AlSb in F-43m; r2SCAN+rVV10, Reuss's bound at 300 K; Reuss bulk modulus at 300 K from dispersion-corrected r2SCAN: 56.3 GPa; vs measured: bulk modulus 58.2 GPa (zincblende)